Formula, Case, Functional, Remark, Segregation energy from its most stable site in bulk Rh (negative if bound) [eV]
fcc Rh asymmetric Σ75 grain boundary (3 -4 0)/(2 -11 10) (52.2°) with interstitial O, "ML-potential energy ranking 148 of 164 (1 = lowest energy), solute loading 0.92 atoms per nm²", RPBE, not checked against measurements, -0.07